{"formula": "reaction Mo(CH2CHCH2)Cp(CO)2* → Mo(CH2CHCH2)(CO)2* + (Cp)* on Mo(111)", "xc": "RPBE//rev-vdW-DF2", "remark": "this method puts whole depositions too far uphill", "surface reaction energy ΔE, each adsorbate in its own cell [eV]": -1.16}
{"formula": "monoclinic HfO2", "sg": "P21/c", "case": "C on O's site next to Mg on Hf's site, charge 0, spin 1, on the O site with 3 Hf at a mean 2.08 Å, about C1 symmetry, nucleus: Mg with 6 O at 1.99 to 2.31 Å and 1 C at 2.36 Å, part of the defect, 2.36 Å from the atom with the most spin", "xc": "DD-PBE0 on HSE06 geometries", "remark": "the ground state is unsure; the isotropic part lacks core polarization", "A_iso(²⁵Mg) [MHz]": 0.83, "anisotropic ²⁵Mg hyperfine coupling constant b (A∥ = a + 2b) [MHz]": -0.36}
{"formula": "SiO2 layer on the 4H-SiC(1-100) surface", "case": "C atom (bonded to 1 C at 1.50 Å and 3 Si at 1.92 to 1.98 Å; bonded to the added C; 1.4 Å into the 4H-SiC from the interface) at C on Si's site (charge +1; spin moment 1 μB; 2.3 Å into the 4H-SiC from the interface) in a stack", "xc": "r2SCAN ΔSCF on HSE06 geometries", "remark": "atoms' shifts narrowly missed their lab check; one small model of the interface; the mean of any spin-split line", "C 1s BE shift vs. the same atom without the defect [eV]": 1.48}
{"formula": "periclase (magnesium oxide)", "case": "(F_O + Ga_Mg) complex, charge +1, spin 1/2, about C4v symmetry, nucleus: Ga with 5 O at 1.94 to 2.15 Å, part of the defect and with the most spin", "xc": "r2SCAN on HSE06 geometries", "remark": "this charge is never the stable one; the isotropic part lacks core polarization; in a test radical the isotropic part was over 25% off the all-electron value", "⁶⁹Ga isotropic hyperfine coupling [MHz]": 6282, "anisotropic part (A∥ − a_iso)/2 of the ⁶⁹Ga hyperfine interaction [MHz]": 47.1}
{"formula": "H2(ads) on (Co,Si)-terminated CoSi(100) with H preadsorbed at 17.9 nm⁻²", "case": "surface cell area 1.17 nm²", "xc": "rev-vdW-DF2", "hydrogen–hydrogen bond length in the adsorbate [angstrom]": 0.75}
{"formula": "OH-covered a-SiO2 with 4.1 OH sites per nm²", "case": "reaction O-H* + O-SnMe3* → (O)2SnMe2* + CH4 (later ligand exchange; following O-H* + SnMe4 → O-SnMe3* + CH4; the grafted Sn is bonded to one O of the surface), 1.45 nm² supercell", "xc": "transition-state theory on HSE06-D3(BJ)//r2SCAN+rVV10 with a ωB97M-V cluster correction", "remark": "r2SCAN+rVV10 missed its lab check on barriers; may be largely strain; one patch of a glass that a learned potential made", "log10 of the first-order rate constant for barrier crossing in 1/s at 100 °C": -8.5, "log10 of the first-order rate constant for barrier crossing in 1/s at 200 °C": -4.4, "log10 of the first-order rate constant for barrier crossing in 1/s at 300 °C": -1.7, "log10 of the first-order rate constant for barrier crossing in 1/s at 400 °C": 0.2}
{"formula": "Ru2Al3", "sg": "I4/mmm", "case": "In on Al's site, the lowest of the inequivalent sites", "xc": "PBEsol on r2SCAN geometries", "remark": "not checked against measurements", "dissolution energy of In with elemental bulk In and Al as reference states [eV]": 1.58}
{"formula": "NiSi", "sg": "Pnma", "case": "randomly placed Zn atoms on Si sites, 3.1 per 100 lattice sites, or 6% of the Si sites, atoms at rest, averaged over directions", "xc": "PBEsol + Kubo-Greenwood", "remark": "over 15% unsure, as the sampled cells differ; the extrapolation to zero broadening is over 20% unsure", "residual (zero-temperature) resistivity [μΩ·cm]": 12.3, "specific residual resistivity of the defects ρ_0/c [μΩ cm per % of sites]": 3.9}
{"formula": "dimerized Ge(100)-(2×1) with one terminal Ge-H bond per dimer atom", "case": "etch step (*Ge)2(*GeH)Ge(OH) + H2O(g) → (*Ge)(*GeH)Ge(OH)2 + *GeH (H2O breaking the Ge-Ge back bond), 1.28 nm² surface cell", "xc": "r2SCAN+rVV10", "remark": "its k-points omit Γ, so the gap may be too wide", "energy of the highest occupied state of the initial slab, referenced to vacuum [eV]": -4.93, "lowest unoccupied level of the slab relative to the vacuum level before reaction [eV]": -3.55}
{"formula": "H2O on Ir(111) with 1.9 hfac nm⁻² preadsorbed", "case": "1.61 nm² cell, hfac: hexafluoroacetylacetonate", "xc": "r2SCAN+rVV10//rev-vdW-DF2", "remark": "the same calculation in rev-vdW-DF2 missed its lab check on clean surfaces; the layer rearranges into a higher form than its reference, and a lower one may exist", "adsorption energy, with more negative values meaning stronger binding [eV]": -1.19}
{"formula": "Sb interstitial in a-Cu50Ta50", "case": "relaxation started from the biggest holes in the network, averaged over sites", "xc": "r2SCAN", "remark": "not checked against measurements; a learned potential made the glass", "solution energy with bulk antimony as the reference state [eV]": 0.63, "solution energy at the easiest hop's saddle against bulk Sb [eV]": 1.76}
{"formula": "monoclinic gallium oxide", "case": "(Li_Ga + V_O) complex, defect charge 0, 3-fold O site (O–Ga 1.84–1.94 Å) and 4-fold Ga site (Ga–O 1.84–1.87 Å)", "xc": "r2SCAN", "remark": "such values missed their lab check", "O 1s E_B(defective) − E_B(pristine) in the initial-state picture for an atom 4.0 Å from the defect centre [eV]": -0.11, "O 1s E_B(defective) − E_B(pristine) in the initial-state picture for an atom 4.1 Å from the defect centre [eV]": -0.08}
{"formula": "PF3 adsorbed on a MnP-type RhSi(011) slab (axes b < a < c), Si-terminated and precovered with 15.2 Si per nm²", "case": "surface cell area 1.58 nm²", "xc": "rev-vdW-DF2", "net Bader charge of the adsorbate [e]": -0.08, "adsorption-induced work function change [eV]": 0.22, "upper end of the adsorbate's harmonic vibrational spectrum [cm-1]": 801}
{"formula": "surface step ZrCl4* + AlI2* → AlClI2* + ZrCl3* at the Al-terminated (110) facet of D0_23-type ZrAl3", "xc": "harmonic transition-state theory on r2SCAN+rVV10//rev-vdW-DF2", "remark": "the same calculation in rev-vdW-DF2 missed its lab check on barriers; close to its periodic image, so may depend on the cell's size", "log10 of the forward rate constant in site⁻¹ s⁻¹ at 200 °C and unit coverages": 0.4, "log10 of the forward rate constant in site⁻¹ s⁻¹ at 300 °C and unit coverages": 2.7, "log10 of the forward rate constant in site⁻¹ s⁻¹ at 400 °C and unit coverages": 4.3, "common logarithm of the rate constant of the back reaction in s⁻¹ per site, at 300 °C and unit coverages": 7.5}
{"formula": "corundum (alumina)", "case": "(C_Al + La_Al) complex, charge +2, spin 1/2, about C1 symmetry, nucleus: Al with 6 O at 1.84 to 1.97 Å, 3.75 Å from the atom with the most spin", "xc": "HSE06", "remark": "the sign means little, as η is near 1", "aluminum-27 nuclear quadrupole coupling eQV_zz/h [MHz]": -1.71, "EFG asymmetry parameter η": 0.92}
{"formula": "gaseous SbMe2(OSiMe3)", "case": "name: dimethyl(trimethylsiloxo)antimony", "xc": "binary-encounter-Bethe (BEB) theory on G0W0 levels//ωB97X-D3(BJ)", "remark": "not checked against measurements", "total electron ionization cross section at 70 eV [Å²]": 26.0, "total electron ionization cross section at 100 eV [Å²]": 24.9, "total electron ionization cross section at 200 eV [Å²]": 19.3, "total electron ionization cross section at 500 eV [Å²]": 11.1, "total electron ionization cross section at 1000 eV [Å²]": 6.66}
{"formula": "perovskite-type SrZrO3 incorporating 1 Sc on the Zr sublattice and 1 H in the interstices per 8 formula units", "case": "stress-free P1 cell, most stable ordering found, pseudocubic frame with a ≤ b ≤ c, single-domain state at 0 K, strain held fixed", "xc": "r2SCAN+rVV10 with PBEsol's Born charges and ε∞", "remark": "this method missed its lab check; the cell is polar, so this may be a frozen ferroelectric's response", "mean zero-frequency dielectric permittivity ε(0)": 31.5, "static dielectric constant along a": 28.9, "static dielectric constant along b": 30.9, "total (ionic + electronic) dielectric constant in the c direction": 34.8}
{"formula": "w-aluminum nitride", "case": "Tc_Al, charge -2, spin 2, about Cs symmetry, nucleus: Tc with 4 N at 2.13 to 2.28 Å, part of the defect and with the most spin", "xc": "HSE06", "remark": "not checked against measurements", "⁹⁹Tc nuclear quadrupole coupling constant (NQCC), eQV_zz/h [MHz]": 34.2, "EFG asymmetry parameter η": 0.23}
{"formula": "gallium zinc oxide (amorphous, 2 Ga per 1 Zn)", "case": "O atom (bonded to 2 Ga and 1 Zn at 1.83 to 2.01 Å) (the higher in coupling of 2 such), defect-free, melt-quenched sample 8", "xc": "r2SCAN with semicore states", "remark": "such values missed their lab check; a learned potential made the glass", "C_Q(¹⁷O) [MHz]": 5.96}
{"formula": "GeO2 (amorphous)", "case": "reaction Ge-O + NH3 → Ge-NH2 + H-O of one molecule with one Ge-O bond, avg. over 3 typical bond sites", "xc": "r2SCAN+rVV10", "remark": "barely checked against measurements; a learned potential made the glass; probably about 0.2 eV too low, to judge by coupled cluster on molecules; at some sites the attacked bond doesn't fully break; a higher saddle may lie on the way; at some sites it includes a lasting rearrangement of the glass; at some sites a higher saddle may lie on the way", "transition-state energy relative to the gas-phase molecule and pristine glass [eV]": 0.81}
{"formula": "NH* + O* → OH* + N* step on the Hf/N-terminated (100) facet of HfN", "xc": "r2SCAN+rVV10//rev-vdW-DF2", "remark": "the same calculation in rev-vdW-DF2 missed its lab check", "E_act vs. separately adsorbed reactants [eV]": 0.97}
{"formula": "aqueous cleavage of the Si-Si bond of Si(OSiH3)2(SiH3)-SiH3 (a cluster model of silicon under its native oxide) by F⁻", "case": "3 additional explicit H₂O, etchant at 1 mol L⁻¹, alternative pathway (associative) rather than the lowest found", "xc": "PBE0-D3(BJ)/SMD//B3LYP-D4", "remark": "this method missed its lab check; rough, as a constrained structure stands in for a saddle", "overall free-energy barrier ΔG‡ (25 °C, largest climb from the reactants or any earlier minimum) [kJ/mol]": 66.2}
{"formula": "AlTi2N", "sg": "P6_3/mmc", "case": "antimony diffusion by exchange with a vacancy, on the Al sublattice, in a pair with one Al vacancy", "xc": "RPBE on r2SCAN geometries", "remark": "the same calculation in r2SCAN missed its lab check", "activation energy for diffusion with a frozen-in vacancy concentration [eV]": 0.35}
{"formula": "abstraction SiH(CH3)3(g) + NH2(g) → SiH(CH2)(CH3)2(g) + NH3(g)", "xc": "ωB97X-D3(BJ)", "reaction entropy change ΔS at 298 K and a pressure of 1 bar [J/(mol K)]": 16.1, "ΔZPE of reaction [kJ/mol]": 3.7}
{"formula": "N on O's site with added F near the interface of amorphous HfO2 on amorphous In2O3", "case": "5.5 Å into the amorphous In2O3 from interface 1", "xc": "HSE06", "remark": "one site in one model; includes a wider rearrangement of the stack; a lower state of another sort isn't counted; an unsure charge correction; not checked against measurements", "binding energy of F relative to a free F atom (positive if bound), Fermi level at the CBM of amorphous In2O3 [eV]": 3.60}
{"formula": "N in-diffusion at Al-terminated RuAl(100)", "case": "9.8 at./nm² of adsorbed N (7 per simulation cell), weakest-bound atom migrating from the shallower (≤ 2.15 Å) to the deeper (2.15–4.3 Å) subsurface region, most stable site in each, others as surface spectators", "xc": "rev-vdW-DF2", "remark": "not checked against measurements; the saddle leads to a state with another adatom moved; not the effective barrier, as the route passes a lower minimum that would trap the atom", "E_TS − E_IS without zero-point energy [eV]": 1.80}
{"formula": "A-lanthanum oxide", "case": "Ti_La, charge 0, spin 1/2, about Cs symmetry, nucleus: O with 1 Ti at 1.91 Å and 3 La at 2.50 to 2.58 Å, 1.91 Å from the atom with the most spin, mean of 2 alike", "xc": "PBEsol on HSE06 geometries", "a_iso(¹⁷O) [MHz]": 3.33, "A_dip(¹⁷O) (A∥ = A_iso + 2A_dip) [MHz]": -0.67, "e²qQ/h for ¹⁷O [MHz]": -0.31, "site spin magnetisation (Voronoi-cell integration) [electrons]": 0.001}
{"formula": "(111)-oriented polar orthorhombic Hf0.5Zr0.5O2 (space group Pca2_1) between short-circuited (0001)-oriented ruthenium electrodes", "case": "6 cation planes thick, ordered alloy, hcp Ru strained to fit the film, abrupt single-domain model, polarization counted from cubic fluorite, with Zr in place of all the outermost cations at its top interface, polarized toward the top interface", "xc": "r2SCAN+rVV10", "remark": "not checked against measurements", "polarisation along the film normal at mid-thickness as a proportion of its bulk value [%]": 111}
{"formula": "initially bare (100) surface of NbN after replacing 2.6 N per nm² with 3 Cl each", "case": "removal of one surface atom as NbCl(g), 0.78 nm² surface cell", "xc": "RPBE//r2SCAN+rVV10", "remark": "not checked against measurements; an upper bound", "ΔE_removal at the most favorable site found, with any ligands drawn from the surface [eV]": 5.86}
{"formula": "gaseous GeH2(C2H4)", "case": "name: (ethylene)dihydridogermanium", "xc": "binary-encounter-Bethe (BEB) theory on G0W0 levels//ωB97X-D3(BJ)", "remark": "not checked against measurements", "total electron ionization cross section at 70 eV [Å²]": 10.8, "total electron ionization cross section at 100 eV [Å²]": 10.1, "total electron ionization cross section at 200 eV [Å²]": 7.50, "total electron ionization cross section at 500 eV [Å²]": 4.21, "total electron ionization cross section at 1000 eV [Å²]": 2.50}
{"formula": "interstitial oxygen near the interface between amorphous Al2O3 and monolayer MoS2", "case": "0.2 Å into the monolayer MoS2 from interface 1, bonded to 1 S at charge 0, bonded to 1 Al + 1 S at charge -2", "xc": "r2SCAN+rVV10", "remark": "one site in one model; one charge is only metastable; includes a wider rearrangement of the stack; the defect moves or rebonds away from this site; not converged with the cell's size; the same calculation in HSE06 missed its lab check", "defect level (0/-1) above the valence band edge of monolayer MoS2 [eV]": 1.92, "defect level (0/-2) above the valence band edge of monolayer MoS2 [eV]": 1.89}
{"formula": "bare Re(0001) substrate", "case": "ordered monolayer of the amine C6H7N (R-NH2 → RNH2*, R = phenyl)", "xc": "rev-vdW-DF2", "remark": "not checked against measurements; a small difference, which magnifies errors; at one density or more, not every molecule is bonded to the surface", "energy change per molecule added on taking the packing density from 4.36 to 5.08 per nm² (negative if energy is released) [eV]": 0.1}